DFT results

r2SCAN predicts that Ba2Br4Cl2Sr (Pm, No. 6) has a net spin moment of 0.0 μ_B/atom.
r2SCAN gives Na6OSBr2 (Fm-3m) a net spin moment of 0.0 μ_B/atom.
r2SCAN gives IrSi2Th (Cmcm, No. 63) a net spin moment of 0.0 μ_B/atom.
r2SCAN predicts that NbPt2Sn2 (P3m1, No. 156) has a net spin moment of 0.0 μ_B/atom.
r²SCAN+rVV10 gives BNa2P2Rb (I4/mmm, No. 139) a net spin moment of 0.0 μ_B/atom.
PBEsol gives Cu2ZnZr (Fm-3m, No. 225) a net spin moment of 0.0 μ_B/atom.
r2SCAN gives Pa2NiSi3 (P-6m2) a net spin moment of 0.0 μ_B/atom.
HSE06 gives KO10Sr2Ta3 (Amm2, No. 38) a net spin moment of 0.0 μ_B/atom.
r2SCAN predicts that BeIr2Zn (Fm-3m, No. 225) has a net spin moment of 0.0 μ_B/atom.
vdW-DF-cx predicts that CaCu2O4Sr (Amm2, No. 38) has a net spin moment of 0.0 μ_B/atom.
r2SCAN predicts that B2SnZr2 (Cmmm, No. 65) has a net spin moment of 0.0 μ_B/atom.
r2SCAN gives Ca6PSr2 (Fm-3m, No. 225) a net spin moment of 0.1 μ_B/atom.